First-principles data

* argutite (germanium dioxide), vacancy-mediated tungsten diffusion on the germanium sublattice, path: the lowest for long-range travel along one line, charge -2: HSE06 (remark: not checked against measurements) lowest principal value of the saddle's elastic dipole less the ground state's orientation average (positive if it expands the crystal) 0.6 eV, middle principal value of the saddle's elastic dipole less the ground state's orientation average (positive if it expands the crystal) 7.5 eV, highest principal value of the saddle's elastic dipole less the ground state's orientation average (positive if it expands the crystal) 28.7 eV
* reactant complex of the gas-phase protolysis Ni(EtCp)2 + N2H4 → Ni(NH2NH)(EtCp) + EtCpH, triplet; EtCpH: 1-ethylcyclopentadiene: r2SCAN-D4//ωB97X-D3(BJ) (remark: not checked against measurements) enthalpy at 298 K relative to the separated reactants -14.6 kJ/mol
* InP (indium phosphide) (F-43m), interstitial Cu at the core of the 90° Shockley partial dislocation with In core atoms, Burgers vector 1/6⟨112⟩, line along ⟨110⟩, glide plane (111), core structure: glide set, with the double-period reconstruction, one defect per 16.7 Å of line: r2SCAN (remark: this method missed its lab check in Si; includes the potential of a charged line, which depends on the cell) binding energy to the dislocation (positive if they attract, charge +1) 0.84 eV
* inward transport of nitrogen atoms at the (10-11)-oriented ruthenium surface, N_ads → N_sub for the weakest-bound of 7 adatoms per cell (10.6 atoms nm⁻²), minimum-energy sites, subsurface site taken within the first 2.15 Å, coadsorbates staying on the surface: RPBE on rescaled rev-vdW-DF2 geometries (remark: not checked against measurements; metastable, as a structure with two adatoms bonded lies lower; the highest saddle may be that of a move along the surface) overall barrier (without zero-point energy) 1.40 eV
* bare tetragonal SrTiO3(001), SrO-ended, ordered monolayer of the thiol C18H38S (R-SH → RS* + H*, R = octadecyl, H* on a surface anion): BEEF-vdW on rev-vdW-DF2 geometries (remark: not checked against measurements; a small difference, which magnifies errors; at one density or more, protons moved, so the layer isn't quite the equation's product) reaction energy per added molecule (on going from 3.30 to 4.95 per nm², negative if favourable) -1.6 eV
* (101) surface of α-cristobalite SiO2 with 4.9 Q³ silanols/nm², band of the bend of NH bonded to Hf and N (mixed with the rock of CH3 bonded to N; the higher in wavenumber of 2 such; one mode per cell) at the reacting site after the step O-HfCl3* + Me2NNH2 → O-HfCl2(NHNMe2)* + HCl (earlier: HfCl4 binds at O-H and loses Cl as HCl), slab model with a cell area of 1.6 nm²: rev-vdW-DF2 (remark: not checked against measurements; the product may have lower forms) infrared intensity (per cell, field normal to the surface) 1.7 km/mol
* antipolar orthorhombic (Pbca) HfO2 with Ca on 6.25% of the cation sites and compensating vacancies on 3.12% of the O sites, clamped to the polar phase's (001) plane at -2% biaxial strain, in its own lowest orientation, one quasi-random Hf30Ca2O62 cell: r2SCAN+rVV10 effective coordination number of Ca 5.8, mean bond length of Ca 2.309 Å, effective coordination number of Hf 6.6, mean bond length of Hf 2.125 Å, effective coordination number of O 3.4, mean bond length of O 2.129 Å
* amorphous indium-zinc oxide (1:1 In:Zn), O atom (bonded to 2 In and 2 Zn; 1.60 Å from the defect) at an O vacancy holding two H (charge +2; as one H on metal and a hydroxyl; the missing O was bonded to 3 In and 1 Zn; nearest metals Zn at 1.8 Å, In at 2.2 Å, In at 2.3 Å, In at 2.8 Å and In at 3.0 Å): LAK on r2SCAN geometries (remark: such values missed their lab check; a learned potential made the glass) quadrupole coupling C_Q of ¹⁷O 1.78 MHz